DFT results

Task: estimate the ωB97M-V//r²SCAN+rVV10 result for SiH2Cl2 adsorbed on 4H-SiC(0001), with one OH on each top Si atom (coverage 1.02 per nm², intact) (remark: not checked against measurements; an idealized termination).
Answer: adsorbate binding energy E_b (more negative = stronger binding) -0.36 eV

Task: estimate the r2SCAN result for a Ga atom (bonded to 5 O; 3.70 Å from the defect) at interstitial H (charge -1; as H on metal; nearest metals Zn at 1.7 Å, In at 1.9 Å, In at 3.0 Å, In at 3.3 Å and Ga at 3.4 Å) in amorphous In-Ga-Zn-O (In:Ga:Zn = 3:1:1) (remark: not checked against measurements; a learned potential made the glass; usually not the lowest form at this charge; without the cell's charged background, about 0.2 eV higher per unit of positive charge; with the core hole its sign may differ).
Answer: initial-state ΔBE(Ga 1s) vs. the Ga mean in the defect-free film 0.23 eV and Ga 1s binding energy shift in the initial-state approximation, relative to the same atom without the defect 0.11 eV

Q: What does LAK on r²SCAN geometries give for a Zn atom (bonded to 5 O at 1.94 to 2.24 Å) in amorphous In-Ga-Zn-O (In:Ga:Zn = 2:1:2) (non-defective cell, melt-quench realization 3) (remark: such values missed their lab check; a learned potential made the glass)?
A: The ⁶⁷Zn quadrupolar coupling constant C_Q is -12.0 MHz.

Task: estimate the rev-vdW-DF2 result for H2 on C2H5/Ru(0001) at a precoverage of 3.9 C2H5/nm² (supercell area of 1.02 nm²) (remark: this method missed its lab check on clean surfaces; an adsorbed state may be short-lived; it may split as it lands).
Answer: change in adsorption energy relative to the clean surface (positive = weaker binding) 0.06 eV

Q: What does RPBE give for zinc incorporated on the scandium sublattice in L12 Al3Sc (Pm-3m, no. 221) (remark: not checked against measurements)?
A: The isotropic elastic dipole (positive for lattice expansion) is 0.1 eV.

Task: estimate the RPBE-D3//r²SCAN+rVV10 result for H2S-adsorbed hydroxylated wurtzite ZnO(0001) slab with 5.6 bridging OH/nm² (coverage 0.92 per nm², reacted: split into SH (on Zn) and H (on O), 1 S-H bond opened) (remark: not checked against measurements; the slab has an unscreened polarization field; other products may be lower).
Answer: E_ads for reactive adsorption from the gas phase (negative if exothermic) -1.96 eV

Q: What does CCSD(T)//ωB97X-D3(BJ) give for the gas-phase dissociative electron attachment e⁻ + Hacnac → CH3NHC(CH3)CHCO + CH3⁻ (parent molecule: 4-methylamino-3-penten-2-one) (remark: not checked against measurements)?
A: The thermochemical threshold at 0 K is 3.60 eV.

Task: estimate the PBEsol ΔSCF on r²SCAN+rVV10 geometries result for a surface Al atom (bonded to 5 O; 1.2 Å below the adsorbate-free surface's top heavy atom) beside reacted SiI4 (split into I3Si (on Al and O) and I (on Al)) on pristine α-Al2O3(0001) (adsorbed at a surface density of 0.73 × 10¹⁴ per cm²) (remark: its lab check passed, but had no case like this; other products may be lower).
Answer: binding energy offset of the aluminum 2p3/2 photoemission peak from the substrate's own peak -0.15 eV

Task: estimate the RPBE//r²SCAN+rVV10 result for the etch step *NH + HCl(g) → Cl (on 1 Ti) + *NH-H (HCl splitting its H-Cl bond; once the site has reacted with 1 HCl) on bare TiN(100) surface (1.16 nm² supercell) (remark: not checked against measurements; a barrierless path may exist).
Answer: activation energy from the adsorbed state 0.52 eV, E_TS relative to the separated reactants 0.40 eV and reverse activation barrier, E_a,rev 0.55 eV

Q: What does r2SCAN give for tungsten diffusing by the vacancy mechanism in TiC (Fm-3m, no. 225) (occupying the Ti lattice site, associated with a missing Ti atom)?
A: The net Bader charge of the W atom in the transition state is 1.49 e, the magnetic moment of W at the transition state is 0.0 μB, the V_rel (saddle point) is 2.4 Å3 and the minimum W-C distance at the transition state is 2.02 angstrom.

Task: estimate the transition-state theory on optB88-vdW//r²SCAN+rVV10 result for the reaction O-H* + Ru(acac)2(CO)2 → O-Ru(acac)(CO)2* + Hacac (Ru(acac)2(CO)2 = bis(acetylacetonato)dicarbonylruthenium) at a full inhibitor layer of acetic acid (bound by AcOH + OH* → C2H3O2* + H2O; 3.4 per nm²) on amorphous SiO2 with 4.1 OH per nm² (1.45 nm² cell, gas at 10 Pa) (remark: not checked against measurements; crowded by its periodic images; from a constrained structure, not a true saddle; one patch of a glass that a learned potential made; other bonds change too; the slab has a lower form; with estimated vibrations).
Answer: log10[k(250 °C)/s⁻¹] for the adsorbed precursor state reacting -10.5

Q: What does scalar-relativistic MP2 give for an isolated Sc⁰–Hf⁰ atom pair (state: lowest found, energy reference: free atoms) (remark: not checked against measurements; lacks spin-orbit coupling, which matters here; less sure, as one determinant describes the pair poorly)?
A: The interaction energy at a separation of 1.8 Å is 1.903 eV and the interaction energy at a separation of 2 Å is -0.028 eV.

Q: What does rev-vdW-DF2//r²SCAN+rVV10 give for the reaction N(surface) + 3/2 F2(g) → 3 F(surface) + 1/2 N2(g) on β-Si3N4(0001) with 6.0 F and 6.0 NH per nm², after replacing 0.7 N per nm² by 3 F each (1.50 nm² cell) (remark: not checked against measurements; a rebuilt layer, which a real surface needn't reach)?
A: The avg. reaction energy, zero to current coverage is -9.58 eV.

Q: What does rev-vdW-DF2 give for CHCHCHCHCCHCHCH* dissociation into CHCHCHCHC* and CHCHCH* on the Al-terminated θ-CuAl2(001) surface (remark: the surface itself rearranges)?
A: The length of the breaking C-C bond at the TS is 2.35 angstrom, the TS imaginary mode frequency with a frozen slab (absolute value) is 289 cm⁻¹, the net Bader charge on the adsorbate in the activated complex is -5.12 e and the zero-point energy correction to the forward activation energy is -0.07 eV.

Q: What does ωB97X-D3(BJ) give for gaseous LuF2⁺ (singlet, cation of: lutetium difluoride)?
A: The net atomic charge of lutetium in the Hirshfeld scheme is 1.55 e and the per-atom F Hirshfeld charge is -0.28 e.

Q: What does r2SCAN give for wurtzite AlN co-doped with Zn (8.33% of cation sites) and Ti (8.33% of cation sites) ((0001) layer biaxially strained by +3%, one quasi-random Al40Zn4Ti4N48 structure, one polar domain) (remark: not checked against measurements)?
A: The e33 piezoelectric coefficient is 2.45 C/m², the e31 piezoelectric coefficient is -0.36 C/m², the e15 piezoelectric coefficient is -0.06 C/m² and the piezoelectric stress constant e31,f of a clamped thin film is -1.45 C/m².